Computed values

With RS-DDH, we obtain for a neutral Zn vacancy (site 3 of 3) in Mg3Cd2Zn3O8 [Cm] (32-atom cell) a calculated E_LUMO − E_HOMO of 1.794 eV, a net spin magnetisation per cell of 2 μB and a largest on-site spin moment of 0.629 μB.
Calculations on Si substituting for Se (site 1 of 3) in Ag3PSe4 [Pmn21] (12.5% Si) with DFT-HSE06 yield a calculated E_LUMO − E_HOMO of 0.000 eV.
Calculations on a neutral Ga vacancy in zinc-blende GaN [F-43m] (32-atom cell) with PBE0@PBE yield a calculated E_LUMO − E_HOMO of 1.464 eV, a net spin magnetisation per cell of 3 μB and a largest on-site spin moment of 0.226 μB.
Calculations on substitutional Al on the Cd site (Al(Cd)) in NaCdSb [P4/nmm, No. 129] (site fraction 1/8) with v2-sregTM yield a calculated E_LUMO − E_HOMO of 0.000 eV.
With DFT-HSE06, we obtain for a neutral vacant In site (Vac(In)) (site 3 of 6) in In₃PAs₂ [P3m1, No. 156] (48 atoms per supercell) a calculated E_LUMO − E_HOMO of 0.000 eV and a largest on-site spin moment of 0.115 μB.
With DFT-r2SCAN, we obtain for substitutional Li on the Hg site (Li(Hg)) (site 2 of 2) in MgHgCdTe₃ [P3m1, No. 156] (site fraction 1/6) a calculated E_LUMO − E_HOMO of 0.000 eV.
Calculations on substitutional P on the O site (P(O)) (site 1 of 3) in Sr₂MgMoO₆ [P-1, No. 2] (site fraction 1/18) with DFT-HSE06 yield a calculated E_LUMO − E_HOMO of 1.267 eV, a net spin magnetisation per cell of 1 μB and a largest on-site spin moment of 0.361 μB.
With DFT-HSE06, we obtain for substitutional N on the O site (N(O)) (site 2 of 4) in Cs₂Li₂TiO₄ [P-1, No. 2] (site fraction 1/16) a calculated E_LUMO − E_HOMO of 2.307 eV, a net spin magnetisation per cell of 1 μB and a largest on-site spin moment of 0.671 μB.
Calculations on substitutional Co on the vanadium site (Co(V)) in α-Zn₃V₂O₈ (site fraction 1/4) with PBEsol+U yield a calculated E_LUMO − E_HOMO of 0.000 eV.
Calculations on substitutional Ge on the As site (Ge(As)) (site 1 of 2) in Ga₅As₃Se₃ [Pmm2, No. 25] (site fraction 1/12) with rVV10 yield a calculated E_LUMO − E_HOMO of 0.000 eV.
Calculations on SrZrPdTe₃ [P2₁/m, No. 11] with vdW-DF-cx yield a calculated E_LUMO − E_HOMO of 0.000 eV.
Calculations on Cl substituting for Se (site 3 of 3) in Bi4Sb2Se3Te6 [P3m1] (1 in 9) with rVV10 yield a calculated E_LUMO − E_HOMO of 0.000 eV.